DFT results

* pristine platinum (111) substrate, N atom (in NH; bonded to H, and to 3 Pt of the surface) of the adsorbed product of the step NH2* → NH* + H* (earlier: NH2 is adsorbed alone), areal coverage of 0.94 per square nanometer: PBEsol ΔSCF on r2SCAN+rVV10 geometries (remark: the program warned about the relaxation's electronic state; the product may have lower forms) core-level N 1s binding energy (from the Fermi level, calibrated to one measured line) 398.30 eV
* α-cristobalite SiO<sub>2</sub>(101) with 4.9 Q³ silanols/nm², N atom (in C8H24N4O3Ta; bonded to 2 C and Ta; accepting an H bond from O; N-C 1.46 Å, N-Ta 1.99 Å) of the adsorbed product of the step O-Ta(NMe2)4* + O3 → O-Ta(NMe2)3(NMeCH2-OOOH)* (earlier: Ta(NMe2)5 binds at O-H and loses NMe2 as HNMe2), areal coverage of 0.61 per square nanometer: HSE06 ΔSCF on r2SCAN+rVV10 geometries (remark: its lab check passed, but had no case like this; the product may have lower forms) core-level N 1s binding energy (from the vacuum level of the adsorbate-free surface, calibrated to one measured line) 404.17 eV
* bare Al(111), N atom (in NH; bonded to H, and to 3 Al of the surface) of the adsorbed product of the step NH2* → NH* + H* (earlier: NH2 is adsorbed alone), coverage 0.91 per nm²: PBEsol ΔSCF on r2SCAN+rVV10 geometries (remark: its lab check passed, but had no case like this; the product may have lower forms) core-level N 1s binding energy (from the Fermi level, calibrated to one measured line) 397.65 eV
* pristine tantalum (110) substrate, N atom (bonded to 5 Ta of the surface) of reacted NF3 (split into N (on Ta) and 3 × F (on Ta)), areal coverage of 0.81 per square nanometer: PBEsol ΔSCF on r2SCAN+rVV10 geometries (remark: its lab check passed, but had no case like this; other products may be lower) core-level N 1s binding energy (from the Fermi level, calibrated to one measured line) 397.59 eV
* hydroxylated α-Al<sub>2</sub>O<sub>3</sub>(0001) termination with 15.3 μ-OH/nm², N atom (in a molecule with no bond to the surface; bonded to 2 N; accepting an H bond from O) of intact adsorbed benzotriazole, areal coverage of 0.73 per square nanometer: r2SCAN ΔSCF on r2SCAN+rVV10 geometries (remark: its lab check passed, but had no case like this) core-level N 1s binding energy (from the vacuum level of the adsorbate-free surface, calibrated to one measured line) 404.90 eV
* clean NiSi(010) slab (Miller indices referred to the Pnma cell with b shortest), N atom (bonded to C and Ta) of intact adsorbed Ta(NtBu)(NEt2)3, areal coverage of 0.44 per square nanometer: r2SCAN ΔSCF on r2SCAN+rVV10 geometries (remark: its lab check passed, but had no case like this; the thin slab distorts; the surface is metastable, as it has a lower form; a charge-transfer final state, so the main line may lie higher) core-level N 1s binding energy (from the Fermi level, calibrated to one measured line) 397.19 eV
* pristine ruthenium (0001) substrate, N atom (bonded to C and W, and to 2 Ru of the surface) of intact adsorbed W(NtBu)2(NMe2)2, areal coverage of 0.63 per square nanometer: PBEsol ΔSCF on r2SCAN+rVV10 geometries (remark: its lab check passed, but had no case like this; partly dissociated, with a bond stretched by over 18%; at best metastable, as a reacted form is lower) core-level N 1s binding energy (from the Fermi level, calibrated to one measured line) 397.40 eV
* β-Si<sub>3</sub>N<sub>4</sub>(0001) surface with 6.0 OH and 6.0 NH groups per nm², N atom (in C11H24HfN3; bonded to 2 C and Hf; N-C 1.45 Å, N-Hf 2.12 Å) of reacted HfCp(NMe2)3 (turned into C11H24HfN3 (with H from the slab, on O)), areal coverage of 0.67 per square nanometer: r2SCAN ΔSCF on r2SCAN+rVV10 geometries (remark: its lab check passed, but had no case like this; the surface is metastable, as it has a lower form; other products may be lower) core-level N 1s binding energy (from the vacuum level of the adsorbate-free surface, calibrated to one measured line) 402.50 eV, core-level N 1s binding-energy shift (relative to the substrate's own line) -0.33 eV, initial-state part of the N 1s shift (relative to the substrate's own line) -0.70 eV, final-state (screening) part of the N 1s shift (relative to the substrate's own line) 0.37 eV